trigonal CuCdScO₃ (space group P3m1, trigonal), at 8 GPa by r2SCAN+rVV10 → calculated bandgap 0.0 eV
monoclinic GaGeSiO₆ (space group P2, monoclinic), +1.5% biaxial strain in the (010) plane by MACE-MPA-0 (machine-learned potential) → average volume per atom 17 Å³/atom
Ba2CoS2Br2 (space group I4/mmm), no spin by PBE → energy relative to the ferromagnetically initialized state 321.9 meV per Co atom
orthorhombic ZnHgSSe (space group Pmm2, orthorhombic), +1.5% biaxial strain in the (001) plane by r²SCAN → average volume per atom 24 Å³/atom
rhombohedral MgNiO₂ (space group R3̄m, rhombohedral), +2.4% biaxial strain in the (0001) plane, other dimensions held by PBEsol → net magnetization 0.0 Bohr magnetons per atom
orthorhombic Mn₂Fe₂PdNi₁₁ (space group Amm2, orthorhombic), +2% biaxial strain in the (100) plane, other dimensions held by PBEsol → electronic DOS in a window of about ±0.4 eV centered on the Fermi energy 0.851 states/eV per atom, spin polarization around the Fermi energy -27.95 %, maximum local spin moment 3.373 μ_B, energy difference ΔE with respect to the unstrained lattice 11.74 meV atom⁻¹, average in-plane stress (tensile positive) 8.195 GPa
orthorhombic WMoRu₅Ir (space group Amm2, orthorhombic), +2.4% shear strain between [100] and [001] by PBEsol → electronic DOS in a window of about ±0.2 eV centered on the Fermi energy 0.847 states/eV per atom, energy difference ΔE with respect to the unstrained lattice 4.981 meV atom⁻¹, stress in shear 4.745 GPa
trigonal GaAlAs₂ (space group P3m1, trigonal), -1% biaxial strain in the (0001) plane by PBEsol → lowest zone-center optical phonon frequency (negative if imaginary) 59.06 cm-1
tetragonal NaAuCl₂ (space group P4/mmm, tetragonal) by TPSS → calculated bandgap 0.0 eV
orthorhombic TiVGe₂Si₂ (space group F222, orthorhombic), -1.6% uniaxial strain along [100] by LDA → electronic DOS in a window of about ±0.2 eV centered on the Fermi energy 0.368 states/eV per atom
orthorhombic Mg₆SeTe₅ (space group Cmmm, orthorhombic), +0.8% biaxial strain in the (001) plane by MACE-MPA-0 (machine-learned potential) → lowest zone-center optical phonon frequency (negative if imaginary) -96.28 cm-1
tetragonal SnSi₃ (space group P4̄m2, tetragonal), +2% biaxial strain in the (110) plane by PBEsol (remark: without LO-TO splitting) → highest optical phonon frequency at Γ 440 cm-1
GeBi₂Te₄, sheet, +1.6% biaxial strain in its plane by PBEsol → calculated smallest direct gap 0.535 eV
tetragonal BaFe₂PbO₆ (space group P4/mmm, tetragonal), -0.8% biaxial strain in the (001) plane by r²SCAN (remark: doubtful) → electronic DOS in a window of about ±0.2 eV centered on the Fermi energy 0.178 states/eV per atom, spin polarization around the Fermi energy 21.66 %
trigonal Ge₇SiC₈ (space group P3m1, trigonal) by rSCAN (remark: doubtful: it includes the strain energy of another functional's geometry) → heat of formation 0.7 eV atom⁻¹
SiGe (space group R-3m) by GW (G0W0 from PBEsol) → calculated bandgap 0.9 eV; vs observed: Si0.5Ge0.5 (alloy, amorphous): optical gap = 1.43 eV (film, hydrogenated a-Si,Ge:H, about 50 at.% Ge, magnetron sputtered, Tauc plot)
trigonal CsNaI₂ (space group P3̄m1, trigonal) by MACE-MPA-0 (machine-learned potential) → lowest zone-center optical phonon frequency (negative if imaginary) 42.25 cm-1
cubic TiNbCo₄ (space group F4̄3m, cubic), +2.4% biaxial strain in the (111) plane by TPSS → net magnetization 0.3 Bohr magnetons per atom
tetragonal Na₂Zn₂O₃ (space group P4₃2₁2, tetragonal), +2% biaxial strain in the (100) plane by PET-OMat-S+D3(BJ) (machine-learned potential) → energy difference ΔE with respect to the unstrained lattice 3.155 meV atom⁻¹, average in-plane stress (tensile positive) 2.029 GPa
trigonal TaSn₄S₁₀ (space group P3̄m1, trigonal) by rVV10 → crystallographic density Dx 4.726 g/cm3, nearest-neighbor distance averaged over all atoms 2.594 Å, a 3.674 Å, c lattice constant 29.35 Å, mean distance between the tantalum site and the 6 closest atoms 2.552 Å
hexagonal K₂HgZnAs₂ (space group P6̄m2, hexagonal) by PBE+D3 → average volume per atom 29 Å³/atom
orthorhombic Ge₂Si (space group Imm2, orthorhombic), at 8 GPa by r²SCAN (remark: without LO-TO splitting) → highest optical phonon frequency at Γ 452 cm-1
monoclinic Sc₃In₂N₅ (space group C2/m, monoclinic), +1% uniaxial strain along [001] by PBE (remark: doubtful: the differences between the cells may be largely numerical noise or rounding) → average electron effective mass 0.52 m_0
BaSrZr2O6 (space group Pmm2) by PBEsol → calculated smallest direct gap 3.471 eV
tetragonal Ba₂PbHf₃O₉ (space group P4/mmm, tetragonal), at 5 GPa by LAK → calculated smallest direct gap 4.318 eV
rhombohedral LiNbCl₆ (space group R3̄, rhombohedral) by HSE06 → calculated bandgap 3.1 eV
WS₂, sheet, -1% biaxial strain in its plane by GFN1-xTB (tight binding) → energy difference ΔE with respect to the unstrained lattice 2.653 meV atom⁻¹, mean in-plane stress (σxx + σyy)/2 (negative in compression) -1.457 N/m
hexagonal LiNbO₂ (space group P6₃/mmc, hexagonal), +1% biaxial strain in the (0001) plane by PBEsol → a 2.920 Å, c lattice constant 10.35 Å, crystallographic density Dx 5.726 g/cm3, nearest-neighbor distance averaged over all atoms 2.122 Å, d_min(Li–first shell) 2.118 Å, longest Li–neighbour distance in the first coordination sphere 2.118 Å; vs observed: unstrained LiNbO2 (hexagonal, P63/mmc): a = 2.906, c = 10.447 Å (X-ray powder diffraction)
orthorhombic HfSi₂O₆ (space group C222, orthorhombic), -2.4% biaxial strain in the (100) plane, other dimensions held by WC (remark: doubtful) → harmonic average of the effective mass of holes over crystal directions 1.753 m_0
2H-SiC by r2SCAN+D4 (remark: doubtful: it includes the strain energy of another functional's geometry) → ΔE (vs. P3m1 phase) 4.20 meV atom⁻¹
Pb2ZrTiO6 (space group Pmm2) by PBEsol (remark: doubtful) → average electron effective mass 1.01 m_0
hexagonal CsMgCl₃ (space group P6₃/mmc, hexagonal), +0.5% biaxial strain in the (0001) plane by PBE → average volume per atom 30 Å³/atom